First-principles data

| Compound | Symmetry | Case | Method | Result |
|---|---|---|---|---|
| Pt3SSe4Te | #8 | - | PBE+D3(BJ) | heat of formation -0.10 eV atom⁻¹ |
| Mo2S3Se | #11 | +2.4% biaxial strain in the (001) plane, other dimensions held | r²SCAN+D3(BJ) | total energy per atom referenced to zero strain 16.90 meV per atom; mean in-plane normal stress in the tension-positive convention 6.033 GPa |
| Pb2InTaO6 | #123 | - | MACE-MPA-0 (machine-learned potential) | heat of formation -1.95 eV atom⁻¹ |
| wurtzite SiC | - | started as wurtzite | DFT-PBEsol | total energy with respect to the P3m1 structure 2.99 meV per atom |
| Heusler LiAg2In | - | - | SCAN | theoretical VBM–CBM gap 0.00 eV |
| Y2MnP3 | #194 | - | DFT-PBE | net magnetic moment μ 0.00 μB per atom |
| In4Ga4SSe7 | P3m1 | +1.5% biaxial strain in the (0001) plane | r²SCAN+D3(BJ) | lattice constant a 3.918 angstrom; lattice constant c 32.65 angstrom; crystal density 5.062 g/cc; mean NN distance 2.542 angstrom; minimum first-shell distance around Se 2.506 angstrom; distance from Se to its farthest first-shell neighbor 2.621 angstrom |
| Na4ZnPAs | #160 | - | MACE-MPA-0 (machine-learned potential) | elastic stiffness constant C44 7.66 GPa; Poisson's ratio (Hill) 0.301; longitudinal sound speed in the polycrystalline material 4.371 km/s; aggregate shear-wave velocity VS 2.333 km/s; elastic-constant Debye temperature TD 262.0 K |
| PtCoNiSi6 | #107 | - | MS2 | density of states within about 0.2 eV of the Fermi energy 0.147 states/eV per atom |
| ZrTi3NbN5 | I4mm | -3% biaxial strain in the (001) plane | DFT (LDA) | density of states within about 0.2 eV of the Fermi energy 0.336 states/eV per atom |
| Lu4AsPSe3 | #187 | - | DFT-r2SCAN | crystal density 7.430 g/cc; mean NN distance 2.764 angstrom; lattice constant a 8.416 angstrom; lattice constant c 3.799 angstrom; average distance from the Lu site to its 6 nearest neighbors 2.887 angstrom |
| alpha-GeTe | - | +1.5% biaxial strain in the (0001) plane | rSCAN | wavenumber of the lowest-lying optical phonon at the Brillouin zone centre (negative if imaginary) 94.52 cm^-1 |